Computed values

scandium-doped tetragonal HfO2 (space group P42/nmc) with Sc on 12.5% of its cation sites and compensating vacancies on 3.12% of its O sites, on a (111) polar-phase template at -2% epitaxial strain, in its own energetically favored orientation, one Hf28Sc4O62 quasirandom configuration | DFT (LDA) (remark: not checked against measurements; the tetragonal cell is distorted, and is tetragonal only on average) | mean optical permittivity 5.12
tetragonal (P42/nmc) Hf0.5Zr0.5O2 with Be on 3.12% of the cation sites and compensating vacancies on 1.56% of the O sites, clamped to the polar phase's (001) plane at 0% biaxial strain, in its own lowest orientation, one quasi-random Zr16Hf15BeO63 cell | DFT (PBEsol) (remark: not checked against measurements; the tetragonal cell is distorted, and is tetragonal only on average) | mean optical permittivity 5.23
tetragonal (P42/nmc) Hf0.5Zr0.5O2 with Ti on 6.25% of the cation sites, clamped to the polar phase's (111) plane at -2% biaxial strain, in its own lowest orientation, one quasi-random Hf15Zr15Ti2O64 cell | DFT (PBEsol) (remark: not checked against measurements; the tetragonal cell is distorted, and is tetragonal only on average) | mean optical permittivity 5.31
Pca2₁ ZrO2 with 12.5% Sb on cation sites, compensated by vacancies on 3.12% of O sites, unstressed, disorder represented by a single Zr28Sb4O62 quasirandom cell | r2SCAN+rVV10 (remark: not checked against measurements) | mean optical permittivity 5.24
Zr-doped o-HfO2 (Pca2₁) at 25% of the cation sites, with the dopants layered in successive adjacent cation planes perpendicular to a, Hf24Zr8O64 supercell, zero stress | DFT (r2SCAN) (remark: not checked against measurements) | mean optical permittivity 4.79
lanthanum-doped tetragonal HfO2 (space group P42/nmc) with La on 6.25% of its cation sites and compensating vacancies on 1.56% of its O sites, on a (001) polar-phase template at -3% epitaxial strain, in its own energetically favored orientation, one Hf30La2O63 quasirandom configuration | DFT (PBEsol) (remark: not checked against measurements; the tetragonal cell is distorted, and is tetragonal only on average) | mean optical permittivity 5.17
polar Pca2₁ HfO2 with cation-site fractions of 12.5% Lu and 12.5% Nb, unstressed, disorder represented by a single Hf24Lu4Nb4O64 quasirandom cell | DFT (r2SCAN) (remark: not checked against measurements) | mean optical permittivity 4.88
(Ga, Ta)-codoped t-ZrO2 (P42/nmc) with dopants on 6.25% and 6.25% of cation sites, respectively, unstressed, disorder represented by a single Zr28Ga2Ta2O64 quasirandom cell | hybrid DFT (HSE06) (remark: not checked against measurements; the tetragonal cell is distorted, and is tetragonal only on average; the cell is held, and may deform if free) | mean optical permittivity 4.66
polar Pca2₁ phase of ZrO2 with 6.25 cat.% Gd and F on 3.12% of anion sites, unstressed, disorder represented by a single Zr30Gd2O62F2 quasirandom cell | hybrid DFT (HSE06) (remark: not checked against measurements) | mean optical permittivity 4.58
Sr-doped m-ZrO2 (P21/c, 6.25% cation substitution, charge-compensating vacancies at 3.12% of O sites, dopants sequentially filling neighboring cation planes normal to the polar-phase b axis), Zr30Sr2O62 supercell, zero stress | r2SCAN+rVV10 (remark: not checked against measurements) | mean optical permittivity 4.78
Pca2₁ HfO2 with 18.8% La on cation sites, compensated by vacancies on 4.69% of O sites, unstressed, disorder represented by a single Hf26La6O61 quasirandom cell | DFT (PBEsol) (remark: not checked against measurements; the polar phase is strongly distorted) | mean optical permittivity 5.02
HfO2:Zr (P21/c monoclinic, Zr on 50% of cation sites) with the dopants filling neighbouring cation layers in turn, the layers normal to the b axis of the polar phase, Hf16Zr16O64 supercell, zero stress | r2SCAN+rVV10 (remark: not checked against measurements) | mean optical permittivity 4.74
monoclinic HfO2 (P21/c) alloyed with Al and V at 3.12% and 3.12% of the metal sites, respectively, unstressed, disorder represented by a single Hf30AlVO64 quasirandom cell | DFT (r2SCAN) (remark: not checked against measurements) | mean optical permittivity 4.63
polar orthorhombic (Pca21) HfO2 with Ce on 9.38% of the cation sites, stress-free, one quasi-random Hf29Ce3O64 cell | r2SCAN+rVV10 (remark: not checked against measurements) | mean optical permittivity 4.95
polar Pca2₁ phase of Hf0.5Zr0.5O2 with 6.25 cat.% Gd and F on 3.12% of anion sites, unstressed, disorder represented by a single Hf15Zr15Gd2O62F2 quasirandom cell | DFT (r2SCAN) (remark: not checked against measurements) | mean optical permittivity 4.77
barium-doped tetragonal Hf0.5Zr0.5O2 (space group P42/nmc) with Ba on 3.12% of its cation sites and compensating vacancies on 1.56% of its O sites, on a (001) polar-phase template at -2% epitaxial strain, in its own energetically favored orientation, one Zr16Hf15BaO63 quasirandom configuration | DFT (r2SCAN) (remark: not checked against measurements; the tetragonal cell is distorted, and is tetragonal only on average) | mean optical permittivity 4.87
monoclinic P21/c Hf0.5Zr0.5O2 with 6.25% cation-site Mg doping and 3.12% of O sites vacant for charge compensation, unstressed, disorder represented by a single Hf15Zr15Mg2O62 quasirandom cell | DFT (PBEsol) (remark: not checked against measurements) | mean optical permittivity 4.96
Pca2_1 Hf0.5Zr0.5O2:Nb with 12.5% Nb and 3.12% charge-compensating vacancies, both on the cation sublattice, unstressed, disorder represented by a single Zr14Hf13Nb4O64 quasirandom cell | DFT (LDA) (remark: not checked against measurements) | mean optical permittivity 5.52
polar orthorhombic (Pca21) HfO2 with Mg on 3.12% of the cation sites and compensating vacancies on 1.56% of the O sites, stress-free, one quasi-random Hf31MgO63 cell | DFT (LDA) (remark: not checked against measurements) | mean optical permittivity 5.08
monoclinic Hf0.5Zr0.5O2 of space group P21/c doped with La (12.5% of cation sites) and Ce (6.25% of cation sites), compensated by vacancies on 3.12% of O sites, unstressed, disorder represented by a single Hf13Zr13La4Ce2O62 quasirandom cell | DFT (LDA) (remark: not checked against measurements) | mean optical permittivity 5.21
polar orthorhombic (Pca21) HfO2 with In on 6.25% of the cation sites and compensating vacancies on 1.56% of the O sites, stress-free, one quasi-random Hf30In2O63 cell | hybrid DFT (HSE06) (remark: not checked against measurements) | mean optical permittivity 4.38
nitrogen-doped t-HfO2 (P42/nmc), anion-site dopant fraction 3.12%, compensating oxygen-vacancy fraction 1.56% of O sites, coherent with the polar phase's (111) plane at 0% biaxial strain, in its own energetically preferred orientation, Hf32O61N2 simulation cell | DFT (r2SCAN) (remark: not checked against measurements; the tetragonal cell is distorted, and is tetragonal only on average) | mean optical permittivity 4.80
(Y, Ta)-codoped t-Hf0.5Zr0.5O2 (P42/nmc) with dopants on 6.25% and 6.25% of cation sites, respectively, unstressed, disorder represented by a single Hf14Zr14Y2Ta2O64 quasirandom cell | DFT (r2SCAN) (remark: not checked against measurements) | mean optical permittivity 4.88
polar orthorhombic (Pca21) Hf0.5Zr0.5O2 with Fe on 6.25% of the cation sites and compensating vacancies on 1.56% of the O sites, stress-free, one quasi-random Hf15Zr15Fe2O63 cell | DFT (LDA) (remark: not checked against measurements) | mean optical permittivity 5.53